Calculated properties

compound & system & functional & remark & molecular adsorption energy (negative if bound) [eV] \\
\hline
a-SiO2 with a surface OH coverage of 4.1 per nm² & bis(cyclopentadienyl)cobalt adsorbed on a full inhibitor layer of bis(dimethylamino)dimethylsilane (bound by SiMe2(NMe2)2 + H* → SiC4H12N* + C2H7N; 2.1 per nm²), less one molecule per cell,, slab cell with a surface area of 1.45 nm² & rev-vdW-DF2//r²SCAN+rVV10 & not checked against measurements; one patch of a glass that a learned potential made; the reference layer relaxed to a lower form; the slab has a lower form & -0.61 \\